Task: estimate the LAK + Boltzmann transport with a constant mean free path result for L21 Pd2ZrAl (r2SCAN lattice parameters and atomic positions) (remark: the same calculation in r2SCAN missed its lab check; the lattice has imaginary phonons at 295 K in one or more functionals).
Answer: 295 K ordinary Hall coeff. (low field, − for electrons, + for holes) 0.050 ×10⁻¹⁰ m³/C

Q: What does PBEsol + Boltzmann transport with a constant mean free path give for SrCu2Sb2 (P4/nmm, tetragonal) (r2SCAN lattice parameters and atomic positions) (remark: the same calculation in r2SCAN missed its lab check; so anisotropic that a polycrystal's value can lie far from the mean)?
A: The initial slope dρ_H/dB of the ordinary Hall resistivity for B ∥ a at 295 K (negative if electron-like) is 7.43 ×10⁻¹⁰ m³/C, the low-field ordinary RH (295 K, H ∥ c) is 2.27 ×10⁻¹⁰ m³/C and the directional mean of the ordinary Hall coefficient for ωcτ ≪ 1 at 295 K (RH < 0 for electrons) is 5.71 ×10⁻¹⁰ m³/C.

Task: estimate the PBEsol + Boltzmann transport with a constant mean free path result for C15 ZrW2 (r2SCAN lattice parameters and atomic positions) (remark: the same calculation in r2SCAN missed its lab check; the mean Hall coefficient's sign depends on the scattering that is assumed).
Answer: 295 K ordinary Hall coeff. (low field, − for electrons, + for holes) -0.838 ×10⁻¹⁰ m³/C

Q: What does HSE06 + Boltzmann transport with a constant mean free path give for NbBe2 (Fd-3m, cubic) (r2SCAN lattice parameters and atomic positions) (remark: the same calculation in r2SCAN missed its lab check)?
A: The 295 K ordinary Hall coeff. (low field, − for electrons, + for holes) is 2.38 ×10⁻¹⁰ m³/C.

Task: estimate the r2SCAN + Boltzmann transport with a constant relaxation time result for Li2AuSn2 (I4_1/amd, tetragonal) (r2SCAN lattice parameters and atomic positions) (remark: this method missed its lab check on Hall coefficients for a constant mean free path).
Answer: initial slope dρ_H/dB of the ordinary Hall resistivity for B ∥ a at 295 K (negative if electron-like) 3.31 ×10⁻¹⁰ m³/C, low-field ordinary RH (295 K, H ∥ c) 2.01 ×10⁻¹⁰ m³/C and directional mean of the ordinary Hall coefficient for ωcτ ≪ 1 at 295 K (RH < 0 for electrons) 2.87 ×10⁻¹⁰ m³/C

Task: estimate the r2SCAN + Boltzmann transport with a constant mean free path result for cubic Laves phase LaIr2 (r2SCAN lattice parameters and atomic positions) (remark: this method missed its lab check; the bands' parts of the mean Hall coefficient nearly cancel, so unequal scattering could change even its sign).
Answer: 295 K ordinary Hall coeff. (low field, − for electrons, + for holes) -3.09 ×10⁻¹⁰ m³/C

Q: What does HSE06 + Boltzmann transport with a constant relaxation time give for Hf2PdSb3 (P-4m2) (r2SCAN structure) (remark: the same calculation in r2SCAN missed its lab check on Hall coefficients for a constant mean free path; so anisotropic that a polycrystal's value can lie far from the mean)?
A: The initial slope dρ_H/dB of the ordinary Hall resistivity for B ∥ a at 295 K (negative if electron-like) is 5.44 ×10⁻¹⁰ m³/C, the low-field ordinary RH (295 K, H ∥ c) is -0.938 ×10⁻¹⁰ m³/C and the directional mean of the ordinary Hall coefficient for ωcτ ≪ 1 at 295 K (RH < 0 for electrons) is 3.31 ×10⁻¹⁰ m³/C.

Q: What does HSE06 + Boltzmann transport with a constant relaxation time give for Al (Fm-3m) (r2SCAN structure) (remark: the same calculation in r2SCAN missed its lab check on Hall coefficients for a constant mean free path)?
A: The 295 K ordinary Hall coeff. (low field, − for electrons, + for holes) is -0.052 ×10⁻¹⁰ m³/C.

Task: estimate the r2SCAN + Boltzmann transport with electron-phonon scattering result for rock-salt LaTe (Fm-3m) (remark: this method missed its lab check on Hall coefficients for a constant mean free path; without dispersion, so weakly bound layers or chains may lie too far apart).
Answer: 295 K ordinary Hall coeff. (low field, − for electrons, + for holes) -3.95 ×10⁻¹⁰ m³/C and Hall mobility limited by electron-phonon scattering at T = 295 K 14 cm2/V·s

Q: What does HSE06 + Boltzmann transport with a constant relaxation time give for A15 Mo3Sn (r2SCAN lattice parameters and atomic positions) (remark: the same calculation in r2SCAN missed its lab check on Hall coefficients for a constant mean free path; the mean Hall coefficient's sign depends on the scattering that is assumed)?
A: The 295 K ordinary Hall coeff. (low field, − for electrons, + for holes) is 1.06 ×10⁻¹⁰ m³/C.

Task: estimate the r2SCAN + Boltzmann transport with a constant relaxation time result for A15 Nb3Bi (r2SCAN lattice parameters and atomic positions) (remark: this method missed its lab check on Hall coefficients for a constant mean free path; the mean Hall coefficient's sign depends on the scattering that is assumed).
Answer: 295 K ordinary Hall coeff. (low field, − for electrons, + for holes) -1.20 ×10⁻¹⁰ m³/C

Task: estimate the r2SCAN + Boltzmann transport with a constant mean free path result for SrNi2Al9 (P6/mmm, hexagonal) (r2SCAN lattice parameters and atomic positions) (remark: this method missed its lab check; the mean Hall coefficient's sign depends on the scattering that is assumed; the bands' parts of the mean Hall coefficient nearly cancel, so unequal scattering could change even its sign).
Answer: initial slope dρ_H/dB of the ordinary Hall resistivity for B ∥ a at 295 K (negative if electron-like) -1.47 ×10⁻¹⁰ m³/C, low-field ordinary RH (295 K, H ∥ c) -1.38 ×10⁻¹⁰ m³/C and directional mean of the ordinary Hall coefficient for ωcτ ≪ 1 at 295 K (RH < 0 for electrons) -1.44 ×10⁻¹⁰ m³/C

Task: estimate the r2SCAN + spin-orbit coupling + Boltzmann transport with a constant relaxation time result for YPt2Sn (P6_3/mmc, hexagonal) (r2SCAN lattice parameters and atomic positions) (remark: the same calculation in r2SCAN missed its lab check on Hall coefficients for a constant mean free path; so anisotropic that a polycrystal's value can lie far from the mean).
Answer: initial slope dρ_H/dB of the ordinary Hall resistivity for B ∥ a at 295 K (negative if electron-like) 1.01 ×10⁻¹⁰ m³/C, low-field ordinary RH (295 K, H ∥ c) 6.18 ×10⁻¹⁰ m³/C and directional mean of the ordinary Hall coefficient for ωcτ ≪ 1 at 295 K (RH < 0 for electrons) 2.74 ×10⁻¹⁰ m³/C

Task: estimate the r2SCAN + spin-orbit coupling + Boltzmann transport with a constant mean free path result for MgIn3 (Pm-3m, cubic) (r2SCAN lattice parameters and atomic positions) (remark: the same calculation in r2SCAN missed its lab check; the mean Hall coefficient's sign depends on the scattering that is assumed).
Answer: 295 K ordinary Hall coeff. (low field, − for electrons, + for holes) 0.156 ×10⁻¹⁰ m³/C

Task: estimate the LAK + Boltzmann transport with a constant mean free path result for YB6 (yttrium hexaboride) (Pm-3m, cubic) (r2SCAN lattice parameters and atomic positions) (remark: the same calculation in r2SCAN missed its lab check).
Answer: 295 K ordinary Hall coeff. (low field, − for electrons, + for holes) -2.11 ×10⁻¹⁰ m³/C

Task: estimate the r2SCAN + Boltzmann transport with a constant mean free path result for Li2RhIn (F-43m) (r2SCAN structure) (remark: this method missed its lab check; the mean Hall coefficient's sign depends on the scattering that is assumed; the bands' parts of the mean Hall coefficient nearly cancel, so unequal scattering could change even its sign).
Answer: 295 K ordinary Hall coeff. (low field, − for electrons, + for holes) -0.366 ×10⁻¹⁰ m³/C